DFT results

Calculations on tungsten trisulphide in P4/nmm with optB88-vdW (remark: doubtful: it includes the strain energy of another functional's geometry) yield an energy relative to the P6/mmm structure of -22.93 meV/atom. Calculations on Nb in Im-3m with GFN1-xTB (tight binding) yield an energy relative to the P6/mmm structure of -129.9 meV/atom. Calculations on C15 CaAl2 with PBEsol (remark: doubtful: it includes the strain energy of another functional's geometry) yield an energy relative to the P6/mmm structure of -89.49 meV/atom. With LDA, we obtain for LaRu3Si2 in P6/mmm (input structure in space group P63/m) (remark: doubtful: it includes the strain energy of another functional's geometry) an energy relative to the P6/mmm structure of 0.55 meV/atom.